optB88-vdW gives a (11-20) slab of Al4 Ge2 Rh1 Y1 (R-3m, no. 166) (4.1 Å film) (remark: doubtful: it includes the strain energy of another functional's geometry) a surface energy of 1.25 J/m2. optB88-vdW gives rhodium substituting for cobalt (next to 5 Hf and 2 Zr) in Co2 Hf3 Zr1 (Pmc21, no. 26) (1 in 8) a density of states within about 0.4 eV of the Fermi level of 0.780 states/eV per atom. r²SCAN predicts that Sn substituting for Mg in MgYCu (C2/m) (1 in 12) has a density of states within about 0.4 eV of the Fermi level of 0.676 states/eV per atom. MS1 predicts that Co1 Ir1 O6 Pb1 (P-31m, no. 162) (remark: doubtful: it includes the strain energy of another functional's geometry) has a formation energy of -0.87 eV/atom. HSE predicts that the (10-11) surface of RaAs2O6 (P-31m) (3.5 Å film) has a surface energy of 0.30 J/m2. LDA gives the (101) surface of BaSr2Fe2O6 (I4/mmm) (3.8 Å film) (remark: not the ground state) an ionization potential of 3.79 eV. r²SCAN predicts that a (100) slab of As1 Cu1 F1 Sr1 (P4/nmm, no. 129) (10.2 Å film) has a work function of 3.55 eV. r²SCAN gives a two-dimensional crystal of Nb2 S7 Se3 Sn3 (Cm, no. 8) (2 layers) (remark: doubtful: the gap is so narrow that the bands may be crossed or inverted) a calculated band gap of 0.11 eV. WC gives a (100) slab of Al1 Pd2 (Pnma, no. 62) (5.4 Å film) a work function of 4.29 eV. HSE predicts that neutral antisite vanadium on the iron sublattice in Fe1 Ga1 V2 (Ama2, no. 40) (32-atom cell) has a density of states within about 0.4 eV of the Fermi level of 0.458 states/eV per atom. r²SCAN gives Sr substituting for Ca (site 1 of 2) in Ca4SnTe5 (I4/mmm) (25% Sr) a lattice constant a of 4.567 Å, a lattice constant c of 32.37 Å, a mean distance from the doped site to its 6 nearest neighbours of 3.259 Å and a change in volume per atom of 3.274 %. GGA-PBEsol predicts that W2 Zr3 (Fmmm, no. 69) (remark: doubtful: it relaxed to a cell whose proportions differ from the given one's by over 8%) has a volume of 19.1 Å³/atom. GGA-PBEsol predicts that a (001) slab of Cu5 Ni6 Ta1 (P2/m, no. 10) (12.2 Å film) has a work function of 4.96 eV. LDA predicts that a neutral vacancy on the gallium sublattice (site 1 of 2) in Al1 Ga3 P2 Sb2 (Cmm2, no. 35) (32-atom cell, from the pure elements) (remark: doubtful: it includes the strain energy of another functional's geometry) has a formation energy of 2.65 eV. PET-OMat-S (machine-learned potential) predicts that Al6 Co4 Ni1 Rh1 (Imm2, no. 44) has a bulk modulus of 171 GPa. optB88-vdW gives neutral antisite palladium on the aluminum sublattice in Al1 Mg5 Pd1 (P4/mmm, no. 123) (56-atom cell) a density of states within about 0.4 eV of the Fermi level of 0.338 states/eV per atom. r²SCAN gives the (001) surface of Sr2Pd2In3 (C2/m) (7.0 Å film) a surface energy of 0.92 J/m2. HSE gives RhZn7 (Fm-3m) a density of states within about 0.4 eV of the Fermi level of 0.284 states/eV per atom. RS-DDH predicts that sulfur substituting for tellurium (site 3 of 8) in Cd7 Mg1 Te8 (Cm, no. 8) (1 in 24) has a calculated widest gap near the Fermi level of 1.436 eV and a calculated gap between filled and empty levels of 1.436 eV. PET-OMAD-S (machine-learned potential) gives a neutral vacancy on the silver sublattice (site 2 of 2) in Ag1 As1 O1 S1 (P21, no. 4) (32-atom cell, from the pure elements) a formation energy of 0.53 eV. SOGGA gives Al substituting for Zn (site 4 of 4) in Mg2Zn4SSe5 (P3m1) (25% Al) (remark: doubtful) a net spin moment of the cell of 0.163 μB and a largest spin moment on one atom of 0.022 μB. GGA-PBEsol predicts that Ca1 O3 Pt1 (P6322, no. 182) has an elastic constant C44 of 45.00 GPa, a highest zone-centre vibration of the computed cell of 622.1 cm⁻¹, a Poisson's ratio (Hill average) of 0.312, a longitudinal speed of sound in a polycrystal of 4.898 km/s, a transverse speed of sound in a polycrystal of 2.562 km/s and an elastic Debye temperature of 357.7 K. vdW-DF-cx gives a neutral Ti interstitial in TiPt4S4Se6 (P3m1) (45-atom cell, from the pure elements) (remark: doubtful: it includes the strain energy of another functional's geometry) a formation energy of -1.83 eV. GGA-PBEsol predicts that Ni substituting for Zn in wurtzite ZnTe (P63mc) (1 in 18) (remark: doubtful: the moment doesn't fit the electron count, so bands are partly filled on this k-mesh) has a net spin moment of the cell of 1.5 μB and a largest spin moment on one atom of 0.805 μB. r²SCAN-L predicts that gold substituting for silver (site 2 of 2) in Ag6 Bi1 Mg1 (P-6m2, no. 187) (1 in 18) has a density of states within about 0.4 eV of the Fermi level of 0.333 states/eV per atom. HISS predicts that a (110) slab of Mg1 N2 Zr1 (I41/amd, no. 141) (7.9 Å film) has a calculated smallest direct gap of 2.222 eV. r²SCAN predicts that a (010) slab of Al2 Cu2 Ni1 (Cm, no. 8) (5.3 Å film) has a calculated band gap of 0.00 eV. r²SCAN+rVV10 gives a (110) slab of Cr1 H6 K3 (Fm-3m, no. 225) (11.9 Å film) an ionization potential of 3.94 eV. SG4 gives Sn substituting for In (site 8 of 8) in Mg2In4Ga (P1) (1 in 16) (remark: doubtful: it includes the strain energy of another functional's geometry) a substitution energy of -0.13 eV. optPBE-vdW gives a (110) slab of Gd1 Rh1 Si1 (Pnma, no. 62) (7.3 Å film) (remark: doubtful: it includes the strain energy of another functional's geometry) a surface energy of 1.70 J/m2. GGA-PBEsol predicts that In6 Sn1 (R-3, no. 148) has a bulk modulus of 45 GPa. PBEsol+DMFT gives a (010) slab of C1 Ge2 La2 Mn2 (C2/m, no. 12) (8.2 Å film) a largest lasting moment of a d shell in the paramagnet of 2.731 μB and a largest instantaneous moment of a d shell of 3.078 μB.